We ran GFN1-xTB (tight binding) on CuPt-ordered Ga2PAs (space group R3m) (+1% biaxial strain in the (0001) plane) and found that its strain energy Es is 1.841 meV per atom and its average of the two in-plane principal stresses (tension taken as positive) is 1.273 GPa.
When CuAgIn₂Se₄ (space group I4̄) is calculated with DFT-r2SCAN, the D_calc is 5.668 g/cm^3, the avg. NN distance rNN is 2.502 Å, the lattice parameter a is 5.946 Å, the cell length c is 11.88 Å, the average distance from Cu to its 4 nearest neighbors is 2.428 Å and the average distance from Ag to its 4 nearest neighbors is 2.641 Å.
When CsAu (space group Fm3̄m) is calculated with vdW-DF-cx, the computed smallest direct gap is 1.906 eV.
We ran DFT-r2SCAN on GaAl₅PAs₅ (space group P3m1) (biaxially strained by +1.2% in the (0001) plane) (remark: without LO-TO splitting) and found that its ω_max(Γ) is 438 cm⁻¹.
We ran r2SCAN+rVV10 on AuNi3 (space group Pm-3m) and found that its V/N is 12.1 Å³/atom.
When Cr₃Si (space group Pm3̄n) (under biaxial strain of -3% in the (111) plane, other dimensions fixed) is calculated with DFT-PBEsol, the electronic DOS in a window of about ±0.2 eV centered on the Fermi energy is 0.608 states/eV per atom, the strain energy Es is 42.92 meV per atom and the average of the two in-plane principal stresses (tension taken as positive) is -22.21 GPa.
When BaSrBeAs₂ (space group Cmc2₁) is calculated with HSE12s+SOC, the computed band gap is 0.23 eV.
When WVTe₄ (space group P6̄m2) is calculated with r2SCAN+rVV10, the D_calc is 7.964 g/cm^3, the avg. NN distance rNN is 2.714 Å, the lattice parameter a is 3.570 Å and the average nearest-neighbor distance at the 6-coordinate W site is 2.728 Å.
When KB₂TaO₆ (space group R3̄) is calculated with DFT-PBEsol, the bulk modulus K is 53 GPa.
We ran WC on Cs₂Rb₂AuIBr₂ (space group Cmmm) and found that its average electron effective mass is 0.56 mₑ.
When GaBAsSb (space group Pmm2) is calculated with DFT-PBEsol, the transverse wave speed cT in a polycrystalline solid is 2.981 km s⁻¹ and the ΘD (elastic) is 360.9 K.
We ran rigid-ion Morse (force field) on BaZn2O3 (space group Immm) (remark: doubtful: it relaxed to a cell whose proportions differ from the given one's by over 8%) and found that its bulk modulus K is 122 GPa.